[r²SCAN+rVV10] KPt3Ga4 in P4/mmm, #123, face: (0 0 1): mean surface energy of the equilibrium shape = 0.94 J/m², share of the equilibrium shape on its main form of face = 28 %, flatness of the equilibrium shape = 1.27, elongation of the equilibrium shape = 1, sphericity of the equilibrium shape = 0.95, formation energy of a 5 nm particle = -0.382 eV per atom
[r2SCAN] Nb4SiC3 in P63/mmc, (20-21) surface: surface energy = 2.21 J/m²
[r²SCAN+rVV10] Mg2ZrTiN4 in P2/m, #10: volume = 10.6 Å³ per atom
[r2SCAN] Cu3VTe3Se in R3m, #160: net magnetic moment = 0.00 μB per atom
[r2SCAN] BaLaAlOsSiO3 in P4/nmm, #129: net magnetic moment = 0.00 μB per atom
[PBEsol] HfTl in Cmcm, #63, (001) facet: work function = 4.33 eV
[r2SCAN] PdPt3Pb4 in P2_1/m, #11, (10-2) facet (remark: perhaps lowered by a distortion): surface energy = 0.66 J/m²
[r2SCAN] Mo8Si15As in P4mm, #99: volume = 13.5 Å³ per atom
[HSEsol] K24Bi7AuCl48 in P-1, #2: formation energy = -1.68 eV per atom
[r2SCAN] BaTa4O6 in P4/mmm, #123: formation energy = -2.67 eV per atom
[r2SCAN] PrPtSb in P63mc, (10-13) surface: surface energy = 0.99 J/m²
[a search for surface states (r²SCAN)] MgBe2N2 in P-3m1, #164: calculated part of the gap that surface states fill = 1.66 eV, calculated reach of filled surface states into the gap = 0.00 eV, calculated reach of empty surface states into the gap = 1.66 eV
[the study of doping limits (r²SCAN, against HSE06's band edges)] CdSn2O5 in Cmcm: p-type doping limit above the valence-band top = 1.26 eV, n-type doping limit below the conduction-band bottom = -1.41 eV
[HSE06, as a correction to r²SCAN+rVV10] YInSe2 in R-3m, (0001) surface: ionisation energy by HSE06 = 3.84 eV, electron affinity by HSE06 at the most stable face = 2.88 eV
[r2SCAN] AcInO3 in P6_3cm, #185: density = 7.71 g/cm³, energy above competing phases = 75 meV/atom, cohesive energy = 5.60 eV/atom
[r²SCAN+rVV10, for its lowest face] La5Os2Si2Sb2O3Br in P4/nmm, #129: surface energy = 0.27 J/m², work function = 4.44 eV